First-principles data

formula & space group & case & theory & minimum He-W distance [Å] & distance between the He atom and the closest W site of the perfect lattice [Å] & jump length λ of the helium atom [Å] \\
\hline
WSi2 & I4/mmm & He migration by the interstitial mechanism, at the highest saddle for diffusion in three dimensions, He next to 1 W & r²SCAN & 1.60 & 1.31 & 2.47 \\